Simulation summary

When gaseous CHFClI⁺ (doublet, cation of: chlorofluoroiodomethane) is calculated with ωB97X-D3(BJ), the Hirshfeld spin population on the H atom is 0.00, the Hirshfeld spin population on the F atom is 0.00, the Hirshfeld spin population on the Cl atom is 0.20 and the Hirshfeld spin population on the I atom is 0.79.
We ran ωB97X-D3(BJ) on gaseous CHFClBr⁻ (doublet, in loosely held pieces, anion of: bromochlorofluoromethane) and found that its Hirshfeld spin population on the H atom is 0.04, its Hirshfeld spin population on the F atom is 0.11, its Hirshfeld spin population on the Cl atom is 0.15 and its Hirshfeld spin population on the Br atom is 0.01.
When gaseous HCOCl⁻ (doublet, in loosely held pieces, anion of: formyl chloride) is calculated with ωB97X-D3(BJ), the Hirshfeld spin population on the H atom is 0.10 and the Hirshfeld spin population on the Cl atom is 0.04.
When gaseous SiHF2Cl⁻ (doublet, anion of: chlorodifluorosilane) is calculated with ωB97X-D3(BJ) (remark: the ion is at best metastable), the Hirshfeld spin population on the H atom is 0.05, the lowest Hirshfeld spin population on one F atom is 0.03, the highest Hirshfeld spin population on one F atom is 0.09 and the Hirshfeld spin population on the Cl atom is 0.17.